{"compound": "WMoO6", "space_group": "P4/nmm", "system": "+1% biaxial strain in the (110) plane", "method": "DFT-PBEsol", "relative change in the (110) interplanar spacing [%]": -0.147}
{"compound": "ZB gallium(III) arsenide", "system": "+1% [111] uniaxial strain", "method": "DFT-PBE", "E_strained − E_unstrained [meV atom⁻¹]": 0.853, "σ (uniaxial, tension positive) [GPa]": 1.165}
{"compound": "La4B2N5", "space_group": "C2/m", "method": "DFT-PBEsol", "average volume per atom [A^3/atom]": 14.5}
{"compound": "NaSb", "space_group": "P4/mmm", "system": "fixed NaBi cell", "method": "PET-MAD-S 1.6 (machine-learned potential)", "softest optical mode frequency at q = 0 (negative if unstable) [cm^-1]": 105.9}